Computed values

Within DFT-r2SCAN, Ca2Ni3IrSi4 [#115] is found to have a distance between the nearest nickel and silicon atoms of 2.32 Å, a distance between the nearest iridium and silicon atoms of 2.38 Å and a distance between the nearest calcium and nickel atoms of 3.00 Å.
Within DFT-r2SCAN, Sr3Ag2Sn7 [#10] is found to have a distance between the nearest silver and tin atoms of 2.69 Å and a distance between the nearest strontium and tin atoms of 3.38 Å.
Within r2SCAN+rVV10, Ca4As2Te [#227] is found to have a distance between the nearest calcium and arsenic atoms of 2.92 Å and a distance between the nearest calcium and tellurium atoms of 3.08 Å.
Ba8RhPd2In [#10] was studied in DFT-r2SCAN, where its distance between the nearest barium and rhodium atoms equals 3.04 Å, its distance between the nearest barium and palladium atoms equals 3.20 Å and its distance between the nearest barium and indium atoms equals 3.46 Å.
Within r2SCAN+U, CuMgZnF6 [#102] is found to have a distance between the nearest copper and fluorine atoms of 1.93 Å, a distance between the nearest magnesium and fluorine atoms of 1.94 Å and a distance between the nearest zinc and fluorine atoms of 1.97 Å.
Within DFT-r2SCAN, cubic K2SiF6 [#225] is found to have a distance between the nearest silicon and fluorine atoms of 1.70 Å and a distance between the nearest potassium and fluorine atoms of 2.86 Å.
K3MnCrO8 [R3m] was studied in DFT-r2SCAN, where its distance between the nearest manganese and oxygen atoms equals 1.59 Å, its distance between the nearest chromium and oxygen atoms equals 1.64 Å and its distance between the nearest potassium and oxygen atoms equals 2.67 Å.
CaCuAu4Ga2 [R-3m] was studied in DFT-r2SCAN, where its distance between the nearest gold and gallium atoms equals 2.60 Å, its distance between the nearest copper and gold atoms equals 2.62 Å and its distance between the nearest calcium and gold atoms equals 3.12 Å.
Within r2SCAN+rVV10, C6H4O2NBr [#2] is found to have a distance between the nearest carbon and hydrogen atoms of 1.08 Å, a distance between the nearest oxygen and nitrogen atoms of 1.23 Å, a nearest-neighbour C–C distance of 1.38 Å and a distance between the nearest carbon and bromine atoms of 1.89 Å.
Within DFT-r2SCAN, Mg2PdPt5 [#55] is found to have a distance between the nearest magnesium and palladium atoms of 2.76 Å and a nearest-neighbour Pt–Pt distance of 2.77 Å.
LaYRhGe [#38] was studied in DFT-r2SCAN, where its distance between the nearest lanthanum and rhodium atoms equals 2.54 Å, its distance between the nearest rhodium and germanium atoms equals 2.63 Å and its distance between the nearest yttrium and germanium atoms equals 2.93 Å.
La2Ni3Si5 [#72] was studied in DFT-r2SCAN, where its distance between the nearest nickel and silicon atoms equals 2.33 Å and its distance between the nearest lanthanum and silicon atoms equals 2.99 Å.